Simulation summary

Formula, Space group, Case, Theory, Remark, "E_rel (reference: P3m1 ordering, 25% unlike pairs) [meV atom⁻¹]"
trigonal SnSiC₂, "P3m1, trigonal", "P3m1-type order, 38% pairs of dissimilar atoms", MS2, doubtful: it includes the strain energy of another functional's geometry, -6.801